Simulation summary

Calculations on the reaction MoH2(EtCp)2* → MoH2(cyclo[C(CH2CH2)CHCHCHCH])(EtCp)* + H* on Mo(110) precovered with 9.1 CO per nm² (1.75 nm² cell) with harmonic transition-state theory on optB88-vdW//rev-vdW-DF2 (remark: the same calculation in rev-vdW-DF2 missed its lab check on clean surfaces' barriers; the barrier may be far too high, as the path may not begin at the reactant's lowest pose; may be too fast, as any rise to the separated fragments isn't counted) yield a log10 of the reactive sticking coefficient at 300 °C, neglecting site blocking by the layer of -4.6.

Calculations on the reaction Ru(dmbd)(CO)3* → Ru(dmbd)(CO)2* + CO* on Ru(0001) precovered with 3.8 CO per nm² (1.59 nm² cell, dmbd: 2,3-dimethylbutadiene) with harmonic transition-state theory on rev-vdW-DF2 (remark: this method missed its lab check on clean surfaces' barriers; may be too fast, as any rise to the separated fragments isn't counted) yield a log10 of the reactive sticking coefficient at 300 °C, neglecting site blocking by the layer of 0.0.

With harmonic transition-state theory on rev-vdW-DF2, we obtain for the reaction RhCl3* → RhCl2* + Cl* on Al/Rh-terminated RhAl(110) precovered with 7.9 CH3 per nm² (1.01 nm² cell) (remark: this method missed its lab check on clean surfaces' barriers; any barrier to entering the layer is left out; may be too fast, as any rise to the separated fragments isn't counted) a log10 of the reactive sticking coefficient at 300 °C, neglecting site blocking by the layer of 0.0.

With harmonic transition-state theory on optB88-vdW//rev-vdW-DF2, we obtain for the CH3CH(CH3)OH* → CH3CH(CH2)OH* + H* step on the (111) facet of Rh precovered with 1.3 hfac per nm² (1.57 nm² cell, hfac: hexafluoroacetylacetonate) (remark: the same calculation in rev-vdW-DF2 missed its lab check on clean surfaces' barriers; any barrier to entering the layer is left out; may be too fast, as any rise to the separated fragments isn't counted) a log10 of the reactive sticking coefficient at 300 °C, neglecting site blocking by the layer of 0.0.

Calculations on the reaction Ti(N(CH3)2)3(Cp)* → Ti(N(CH3)2)3* + (Cp)* on Si-terminated C54-TiSi2(111) precovered with 13.2 H per nm² (1.82 nm² cell) with harmonic transition-state theory on r2SCAN+rVV10//rev-vdW-DF2 (remark: the same calculation in rev-vdW-DF2 missed its lab check on clean surfaces' barriers; the surface itself rearranges; counts from the reactant's rearranged layer; the top may be too high, as its layer is in a higher form than the reactant's; the search may have missed a lower arrangement of the layer; may include a further rebuilding of the surface; may be too fast, as any rise to the separated fragments isn't counted) yield a log10 of the reactive sticking coefficient at 300 °C, neglecting site blocking by the layer of -12.0.

Calculations on the reaction SiHCl3* → SiHCl2* + Cl* on Co/Si-terminated CoSi(100) precovered with 1.9 (Cp) per nm² (1.56 nm² cell) with harmonic transition-state theory on rev-vdW-DF2 (remark: this method missed its lab check on clean surfaces' barriers; any barrier to entering the layer is left out; DFT didn't follow the whole path) yield a log10 of the reactive sticking coefficient at 300 °C, neglecting site blocking by the layer of -0.7.

Calculations on the reaction Si2H6* → SiH3SiH2* + H* on Si-terminated TaSi2(10-12) precovered with 15.7 F per nm² (1.53 nm² cell) with harmonic transition-state theory on RPBE//rev-vdW-DF2 (remark: the layer has a lower arrangement that the search missed; the surface itself rearranges; counts from the reactant's rearranged layer; the search may have missed a lower arrangement of the layer; may include a further rebuilding of the surface) yield a log10 of the reactive sticking coefficient at 300 °C, neglecting site blocking by the layer of -14.6.

With harmonic transition-state theory on r2SCAN+rVV10//rev-vdW-DF2, we obtain for the reaction NiCp(NO)* → Ni(Cp)* + NO* on Ni/Si-terminated NiSi(111) precovered with 2.6 N(CH3)2 per nm² (1.16 nm² cell) (remark: the same calculation in rev-vdW-DF2 missed its lab check on clean surfaces' barriers; the layer rearranges into a higher form than its reference, and a lower one may exist; may be too fast, as any rise to the separated fragments isn't counted) a log10 of the reactive sticking coefficient at 300 °C, neglecting site blocking by the layer of 0.0.

Calculations on the reaction SiH2Cl2* → SiH2Cl* + Cl* on Si-terminated MnP-type RhSi(011) (axes b < a < c) precovered with 10.1 F per nm² (1.58 nm² cell) with harmonic transition-state theory on RPBE//rev-vdW-DF2 (remark: the layer has a lower arrangement that the search missed; the surface itself rearranges; counts from the reactant's rearranged layer; the top may be too high, as its layer is in a higher form than the reactant's; may include a further rebuilding of the surface; any barrier to entering the layer is left out; only an estimate, as no saddle converged) yield a log10 of the reactive sticking coefficient at 300 °C, neglecting site blocking by the layer of -17.6.

Calculations on the fragmentation of surface-bound Co(CO)3(NO) into surface-bound Co(CO)2(NO) and CO on CoAl(110) with Al/Co termination and a pre-existing Co adlayer of 17.6 atoms nm⁻² (0.91 nm² cell) with harmonic transition-state theory on rev-vdW-DF2 (remark: this method missed its lab check on clean surfaces' barriers; only an estimate, as no saddle converged; may be too fast, as any rise to the separated fragments isn't counted; further bonds break past the saddle) yield a common logarithm of the reaction probability per molecule striking the surface from the gas at 300 °C of 0.0.

With harmonic transition-state theory on optB88-vdW//rev-vdW-DF2, we obtain for the reaction Co(tmeda)Cl2* → CoCl2* + tmeda* on Si-terminated CoSi2(111) precovered with 6.1 I per nm² (1.49 nm² cell, tmeda: tetramethylethylenediamine) (remark: the same calculation in rev-vdW-DF2 missed its lab check on clean surfaces' barriers; the layer rearranges into a higher form than its reference, and a lower one may exist; the search may have missed a lower arrangement of the layer; getting through the layer probably has a higher barrier; may be too fast, as any rise to the separated fragments isn't counted) a log10 of the reactive sticking coefficient at 300 °C, neglecting site blocking by the layer of -6.0.

Calculations on SiH3CH3* → SiH2CH3* + H* over Si-terminated tetragonal MoSi2(112) in the presence of 4.0 PF3 per nm² (1.24 nm² cell) with harmonic transition-state theory on r2SCAN+rVV10//rev-vdW-DF2 (remark: the same calculation in rev-vdW-DF2 missed its lab check on clean surfaces' barriers; the layer has a lower arrangement that the search missed; the surface itself rearranges; counts from the reactant's rearranged layer; the top may be too high, as its layer is in a higher form than the reactant's; the search may have missed a lower arrangement of the layer; only an estimate, as no saddle converged) yield a log10 of the reactive sticking coefficient at 300 °C, neglecting site blocking by the layer of -6.1.